According to PBEsol + Boltzmann transport with a constant relaxation time, Li₂Tl (space group Cmcm) (relaxed using the r2SCAN functional, a the shortest axis and b the longest) (remark: the same calculation in r2SCAN missed its lab check on Hall coefficients for a constant mean free path) has an ordinary RH at 295 K (H ∥ a, low-field limit, negative if electron-like) of 1.61 ×10⁻¹⁰ m³/C, an ordinary RH (B ∥ b, B → 0, 295 K) of 0.973 ×10⁻¹⁰ m³/C, a 295 K low-field ordinary Hall coefficient (B along c, electrons negative, holes positive) of 1.06 ×10⁻¹⁰ m³/C and a low-field ordinary Hall constant at 295 K, averaged over field directions (positive if hole-like) of 1.21 ×10⁻¹⁰ m³/C.
At the DD-PBE0 on HSE06 geometries level, a W_Ga center in beta-Ga₂O₃ (space group C2/m) (charge +2, spin 1/2, on the Ga site with 6 O at a mean 2.00 Å, about Cs symmetry, nucleus: Ga with 4 O at 1.81 to 1.93 Å, 3.4 Å from the atom with the most spin) (remark: the isotropic part lacks core polarization) shows an A_iso(⁶⁹Ga) of 4.94 MHz and a dipolar hyperfine coupling T(⁶⁹Ga) (A∥ = A_iso + 2T) of 0.42 MHz.
According to PBEsol ΔSCF on r2SCAN+rVV10 geometries, an N atom (in NH2; bonded to 2 H, and to 2 Ir of the surface) of the adsorbed product of the step NH3 → NH2* + H* (NH3 dissociates at a bond to H) on bare Ir(111) surface (at a coverage of 0.98/nm²) (remark: the product may have lower forms) has a N 1s BE (vs. EF, one-point calibration to experiment) of 398.54 eV.
According to RPBE//rev-vdW-DF2, the reaction AlH2(iPr-amd)* → AlH(iPr-amd)* + H* on Al/Ni-terminated NiAl(110) (iPr-amd: N,N'-diisopropylacetamidinate) (remark: this method puts whole depositions too far uphill) has a reaction energy E_rxn, non-interacting separate adsorbates of -0.15 eV.
According to r²SCAN, the Al-terminated θ-CuAl2(110) / 6 atomic planes of rock-salt TiN(001) / Al-terminated θ-CuAl2(110) junction (lowest layer named first, shared in-plane supercell holding 5:12:5 surface cells, peak strain 2.8%, angle between close-packed rows across the lower interface 16°, across the upper 16°) (remark: an idealized interface; a lower structure may exist) has an out-of-plane separation Δz between the adjoining surfaces of TiN and the lower CuAl₂ of 2.19 angstrom, a shortest Al–N interatomic distance at the lower CuAl₂/TiN interface of 1.86 angstrom, a shortest Al–Ti interatomic distance at the lower CuAl₂/TiN interface of 2.73 angstrom, a shortest Cu–N interatomic distance at the lower CuAl₂/TiN interface of 1.95 angstrom and a shortest Cu–Ti interatomic distance at the lower CuAl₂/TiN interface of 2.67 angstrom.
According to r2SCAN+rVV10, the etch step (*Ge)2(*GeH)GeH + NH3(g) → (*Ge)(*GeH)GeH(NH2) + *GeH (NH3 breaking the Ge-Ge back bond) on Ge(100)-(2×1), with one H on each dimer atom (1.28 nm² cell) (remark: this method missed its lab check on barriers) has an E_act (adsorbed reactants → TS) of 1.71 eV, a ΔETS vs. isolated reactants of 1.44 eV, a backward barrier of 0.49 eV and an overall forward barrier (maximum energy rise between any two states in reaction order) of 1.71 eV.
At the CCSD(T)//ωB97X-D3(BJ) level, the gas-phase ion-pair formation e⁻ + CF2=CFCH=CH2 → CH2CHCFCF⁺ (rearranged) + F⁻ + e⁻ (parent molecule: 1,1,2-trifluoro-1,3-butadiene) (remark: not checked against measurements) shows a 0 K thermochemical limit for the reaction of 9.13 eV.
At the BEEF-vdW on rescaled rev-vdW-DF2 geometries level, substitutional I on one Si site 2.7 Å below the Si-terminated IrSi(011) surface (indices refer to a cell with b < a < c) (remark: the same calculation in rev-vdW-DF2 missed its lab check on pure metals; a whole plane shifted sideways, so it may depend on the slab's size; reference state: a whole plane shifted sideways, so it may depend on the slab's size) shows a solute segregation energy (zero at the corresponding site 4.5 Å deep, negative where this site is more stable) of 0.54 eV.
At the r2SCAN on HSE06 geometries level, the V_Si-C_Si complex in zinc-blende Si₀.₅Ge₀.₅ (an ordered alloy, charge +1, spin 1/2, about Cs symmetry, nucleus: Si with 4 Ge at 2.39 to 2.44 Å, 5.63 Å from the atom with the most spin) (remark: sensitive to the k-mesh) shows a Voronoi spin population of the atom of 0.022 electrons.
At the HSE level, Nb_Mo+V_S defect complex in free-standing 2H-MoS₂ single layer (remark: a lower bound, as the guest's own compounds aren't counted; not checked against measurements) shows a neutral defect formation energy (Mo-rich, Nb from bcc Nb) of 0.82 eV and a neutral defect formation energy (S-rich, Nb from bcc Nb) of -0.64 eV.
According to harmonic transition-state theory on r2SCAN+rVV10//rev-vdW-DF2, the transfer of one hydrogen atom from adsorbed Mo(NH₂)Cl to the Mo/N-terminated β-Mo₂N(001) surface to leave adsorbed Mo(NH)Cl (remark: the same calculation in rev-vdW-DF2 missed its lab check on barriers) has a log10 kb (s⁻¹ per site, unit coverages) at 300 °C of 1.4.
At the HSE level, an O dangling bond (backed by one Si) near the interface of SiO2 on Si0.75Ge0.25(001) strained to Si (5.3 Å into the amorphous SiO2 from interface 1, total charge 0, reaction: O-H → bare O + H on a nearby anion) (remark: one path at one site in one model; not checked against measurements) shows an ETS − EIS of 2.92 eV, a backward barrier of 0.44 eV and a total-energy change from initial to final state of 2.48 eV.